DFT results

We ran DFT (PBE) on a neutral missing H atom in K2PtH6 (potassium hexahydridoplatinate) in Fm-3m (36-atom cell) and found that its total spin magnetic moment of the cell is 1 μB and its largest local spin magnetic moment μ_spin is 0.289 μB.

We ran WC on Cr substituting for Sn in kesterite CZTS (1 in 4) and found that its total spin magnetic moment of the cell is 2 μB and its largest local spin magnetic moment μ_spin is 2.017 μB.

When Si substituting for Al in AlAs (aluminum arsenide) (1 in 16) is calculated with DFT (LDA) (remark: doubtful), the total spin magnetic moment of the cell is 0.000 μB and the largest local spin magnetic moment μ_spin is 0.000 μB.

We ran DFT (LDA) on As substituting for Se in AgTlSe in Pnma (1 in 8) (remark: doubtful) and found that its total spin magnetic moment of the cell is 0.121 μB and its largest local spin magnetic moment μ_spin is 0.037 μB.